Computed values

Rh deposition on an Rh(100) substrate by thermal ALD with sequential exposures to Rh(C5H7O2)(CO)2 and SiH4, doses: 10 Pa for 2 s then 100 Pa for 10 s, with 5 s purges, acac: acetylacetonate by a mean-field microkinetic model on r²SCAN+rVV10//rev-vdW-DF2 (worse than guessing on published processes) (remark: this model missed its lab check; the model has no sink for the precursor's carbon, so any that stays limits growth; saturation is unsure, as dense layers rebuild the surface; no growth of Rh, with solid Rh3Si4 favoured; that may be false, as this functional puts deposition too far uphill) → net Rh GPC at 100 °C 0.0059 atoms/nm²